DFT results

Q: What does DFT (r2SCAN) give for CrCuMnS₄ (No. 74) (remark: metallic, and in good metals electrons carry most of the heat)?
A: The ratio of bulk to shear moduli (K/G) is 2.13, the P-wave velocity V_P is 6.03 km/s, the shear sound velocity is 3.24 km/s, the average sound speed v_avg is 3.62 km/s, the Debye temperature is 418 K and the lower limit of lattice thermal conductivity is 1.1 W/m-K.